formula	system	theory	remark	quadrupolar coupling C_Q(²H) [MHz]	quadrupolar asymmetry
a-InGaZnO$_{4}$	H atom (of a hydroxyl; nearest O at 0.971 and 1.97 Å; its O has Zn at 2.07 Å (which has 5 O), In at 2.30 Å (5 O)) at interstitial H (charge -1; as a hydroxyl; nearest metals Zn at 2.4 Å, Ga at 2.4 Å, Zn at 2.5 Å, In at 2.7 Å and In at 2.8 Å)	DFT (r2SCAN)	such values missed their lab check, which had only other elements; a learned potential made the glass; metals trap two of the electrons, and in HSE06 such forms are almost never as stable as charge +1	0.275	0.04